Q: What does r2SCAN+rVV10 give for a (11-1) slab of kolbeckite (ScPO4·2H2O)?
A: The surface energy is 0.62 J/m².

Task: estimate the r2SCAN result for the (111) surface of Hf4Ni3P8 (P-4m2) (no spin).
Answer: surface energy 1.43 J/m²

Q: What does r2SCAN give for the (110) surface of K2GeOS2 (P21/c)?
A: The surface energy is 0.20 J/m².

Q: What does r2SCAN give for the (111) surface of TaMnCo4 (F-43m)?
A: The surface energy is 2.71 J/m².

Q: What does r2SCAN give for a (201)-oriented Co5B16 surface (Pmma, orthorhombic) (ISPIN = 1)?
A: The surface energy is 2.43 J/m².

Task: estimate the r2SCAN result for a (01-15)-oriented μ-phase Ta7Fe6 surface.
Answer: surface energy 2.99 J/m²

Q: What does r2SCAN+rVV10 give for a (100)-oriented InAsS3 surface (Cm, monoclinic)?
A: The surface energy is 0.15 J/m².

Q: What does r2SCAN+rVV10 give for a (100)-oriented SrSi7N10 surface (Pc, monoclinic) (remark: may be polar)?
A: The surface energy is 2.48 J/m².

Task: estimate the r2SCAN result for the (213) surface of ZrWO4 (I41/amd) (remark: perhaps lowered by a distortion).
Answer: surface energy 1.20 J/m²

Task: estimate the r2SCAN result for the (211) surface of antiperovskite Ti3InC (Pm-3m).
Answer: surface energy 2.49 J/m²

Q: What does r2SCAN give for the (110) surface of Sr3PN (Pm-3m) (remark: may be polar)?
A: The surface energy is 1.30 J/m².

Task: estimate the PBEsol result for a (11-23)-oriented MgZn2-type TiZn2 surface.
Answer: surface energy 1.92 J/m²

Task: estimate the r2SCAN result for a (114)-oriented Ir4CuGa3 surface (I4/mmm, tetragonal).
Answer: surface energy 1.87 J/m²

Task: estimate the r2SCAN result for the (31-1) surface of Mn5O8 (C2/m).
Answer: surface energy 0.96 J/m²

Task: estimate the r2SCAN result for a (221) slab of Ca2BiO2(AsO4) (Cmc21, orthorhombic).
Answer: surface energy 0.77 J/m²

Task: estimate the r2SCAN+rVV10 result for a (21-30)-oriented Sr3TlN surface (P63/mmc, hexagonal).
Answer: surface energy 0.63 J/m²